formula, case, functional, remark, spin-up specific resistance [fΩ m²], "specific resistance, ↓ spin channel only [fΩ m²]"
Ru-decorated Σ5(001) twist GB in fcc-Cu, "taking the place of copper atoms, 1.56 solute atoms per square nanometre", PBEsol + Landauer transport, the same calculation in r2SCAN missed its lab check on pure metals' clean boundaries; what a magnetic solute adds depends strongly on the functional; the functionals differ on the solute's moment; may not be converged; its magnetic state is unsure, 0.689, 0.689